First-principles data

strontium(111)/strontium hafnate (001) interface by r²SCAN+rVV10 -> spacing 1.55 Å
Ag(001) on MgWO4(010) (wolframite structure) by r²SCAN+rVV10 -> spacing 2.42 Å